DFT results

- interstitial H near the interface of Si2N2O on Si(001), 0.5 Å into the Si from interface 1, bonded to 1 Si at charge +1, bonded to 1 Si at charge -1: HISS (remark: one site in one model; shallow levels aren't counted; includes a wider rearrangement of the stack) stable charge with the Fermi level at the VBM of Si 1 e, stable charge with the Fermi level at the CBM of Si -1 e